{"compound": "SmPdSb2", "space_group": "P4/nmm, #129", "method": "r2SCAN", "formation energy [eV per atom]": -0.9}
{"compound": "K8Ag8YBi7Cl40", "space_group": "P-1, #2", "method": "HSEsol", "formation energy [eV per atom]": -1.3}